DFT results

Crystal  Space group  System  Theory  Remark  Result  expt.
In2Fe3  R-3m  -0.5% equibiaxial strain in (0001)  vdW-DF-C09  -  density of states within about 0.2 eV of the Fermi level 0.861 states/eV per atom; spin polarisation near the Fermi level -47.22 %; largest spin moment on one atom 1.997 μB  -
V2Hf3N5  R-3m  +3% equibiaxial strain in (0001)  MS2  -  density of states within about 0.2 eV of the Fermi level 0.538 states/eV per atom  -
SnVSe4  P-3m1  uniaxially strained by -1.5% along [11-20]  LDA  -  density of states within about 0.2 eV of the Fermi level 0.436 states/eV per atom; spin polarisation near the Fermi level 65.40 %; largest spin moment on one atom 1.516 μB  -
SnZnTa2  Pmmm  -0.8% equibiaxial strain in (001)  SCAN  -  density of states within about 0.2 eV of the Fermi level 0.489 states/eV per atom  -
GaVC2  P3m1  +2.4% biaxial strain in the (0001) plane  LDA  -  density of states within about 0.2 eV of the Fermi level 0.297 states/eV per atom  -
Zn2Au  Fm-3m  -  WC  -  density of states within about 0.2 eV of the Fermi level 0.359 states/eV per atom; mean Fermi velocity 11.42 10⁵ m/s  -
NbTi2S2Se4  P3m1  using the Ti2VS2Se4 cell parameters  LAK  -  density of states within about 0.2 eV of the Fermi level 0.341 states/eV per atom  -
CrTi2CN2  P-3m1  -2.25% equibiaxial strain in (11-20)  GGA-PBEsol  -  density of states within about 0.2 eV of the Fermi level 0.305 states/eV per atom; spin polarisation near the Fermi level -17.74 %; largest spin moment on one atom 2.142 μB; energy relative to the unstrained cell 18.14 meV/atom; mean in-plane stress, positive in tension -14.51 GPa  -
ordered In0.5Al0.5O  R-3m  using the AgAlO2 cell parameters  r²SCAN  -  density of states within about 0.2 eV of the Fermi level 0.091 states/eV per atom  -
RuZrC  P-62m  +2.4% biaxial (11-20) strain at constant perpendicular cell length  GGA-PBE  -  density of states within about 0.2 eV of the Fermi level 0.500 states/eV per atom; energy relative to the unstrained cell 24.51 meV/atom; mean in-plane stress, positive in tension 12.31 GPa  -
CuSnO2  -  sheet  GGA-PBE  doubtful  density of states within about 0.2 eV of the Fermi level 0.224 states/eV per atom  -
TaMoSSe3  P3m1  -1% biaxial strain in the (0001) plane  PBE+D3(BJ)  -  density of states within about 0.2 eV of the Fermi level 0.445 states/eV per atom; energy relative to the unstrained cell 3.120 meV/atom; mean in-plane stress, positive in tension -2.337 GPa  -
Ni3Ag2CuSn2  Pmm2  +3% biaxial strain in the (001) plane, other dimensions held  LDA  -  density of states within about 0.2 eV of the Fermi level 0.530 states/eV per atom; energy relative to the unstrained cell 23.66 meV/atom; mean in-plane stress, positive in tension 8.207 GPa  -
LiMg2Pt  Fm-3m  -1% biaxial strain in the (001) plane  GGA-PBEsol  -  density of states within about 0.2 eV of the Fermi level 0.363 states/eV per atom; mean Fermi velocity 8.151 10⁵ m/s; energy relative to the unstrained cell 0.700 meV/atom; mean in-plane stress, positive in tension -0.709 GPa  -
NbRuSr2O6  P4/mmm  P = 4.5 GPa  vdW-DF-C09  doubtful  density of states within about 0.2 eV of the Fermi level 0.282 states/eV per atom; spin polarisation near the Fermi level -1.32 %; largest spin moment on one atom 0.520 μB  -
Zr3CN2  P-3m1  -1.5% equibiaxial strain in (11-20)  rev-vdW-DF2  -  density of states within about 0.2 eV of the Fermi level 0.294 states/eV per atom  -
Ta3HfC4  Pm-3m  -  GGA-PBEsol  -  density of states within about 0.2 eV of the Fermi level 0.278 states/eV per atom  -
TaHfN2  P-6m2  using the HfMoN2 cell parameters  WC  -  density of states within about 0.2 eV of the Fermi level 0.427 states/eV per atom; mean Fermi velocity 3.842 10⁵ m/s  -
HfCaH6  R-3m  using the SrHfH6 cell parameters  GGA-PBE  -  density of states within about 0.2 eV of the Fermi level 0.059 states/eV per atom  -
ordered CoPtSi0.5Ge0.5  P3m1  -  GGA-PBEsol  -  density of states within about 0.2 eV of the Fermi level 0.677 states/eV per atom; spin polarisation near the Fermi level -36.40 %; largest spin moment on one atom 0.764 μB  -
RuHf4N5  I4/mmm  -  LAK  -  density of states within about 0.2 eV of the Fermi level 0.220 states/eV per atom  -
Pt4ZrY  F-43m  P = 15 GPa  r²SCAN  -  density of states within about 0.2 eV of the Fermi level 0.550 states/eV per atom  -
rocksalt zirconium mononitride  Fm-3m  -  GGA-PBE  -  density of states within about 0.2 eV of the Fermi level 0.339 states/eV per atom; mean Fermi velocity 10.06 10⁵ m/s; shear modulus (Hill average) 150.5 GPa; Young's modulus (Hill average) 376.0 GPa; elastic constant C11 533.4 GPa; elastic constant C12 107.7 GPa  shear modulus = 153 GPa (rock salt, average shear modulus), Young's modulus = 510 GPa (fcc), C11 = 471 GPa (rock salt), C12 = 88 GPa (rock salt)
CaMn2SbBi  P3m1  +1.6% uniaxial strain along [11-20], other dimensions held  LDA  doubtful  density of states within about 0.2 eV of the Fermi level 0.483 states/eV per atom  -
AgSe3  P4/mmm  -  r²SCAN  -  density of states within about 0.2 eV of the Fermi level 0.370 states/eV per atom; mean Fermi velocity 11.95 10⁵ m/s  -
Ni2PtIrSi4  Pm  -  WC  -  density of states within about 0.2 eV of the Fermi level 0.275 states/eV per atom  -
NbSbBr  P3m1  -  rev-vdW-DF2  -  density of states within about 0.2 eV of the Fermi level 0.790 states/eV per atom; mean Fermi velocity 3.289 10⁵ m/s  -
Li2AuSb  F-43m  +2.4% uniaxial strain along [111], other dimensions held  r²SCAN  -  density of states within about 0.2 eV of the Fermi level 0.057 states/eV per atom; energy relative to the unstrained cell 3.786 meV/atom; uniaxial stress, positive in tension 2.808 GPa  -
Pb2ScKSe6  Amm2  -  PW91  -  density of states within about 0.2 eV of the Fermi level 0.223 states/eV per atom  -
In2GaP2Bi  P3m1  -  MS2  -  density of states within about 0.2 eV of the Fermi level 0.029 states/eV per atom  -
WMo  Cmmm  on the lattice of NbMo  GGA-PBEsol  -  density of states within about 0.2 eV of the Fermi level 0.559 states/eV per atom; mean Fermi velocity 7.198 10⁵ m/s  -
RuNiCuAl3  P3m1  -  GGA-PBE  -  density of states within about 0.2 eV of the Fermi level 0.513 states/eV per atom  -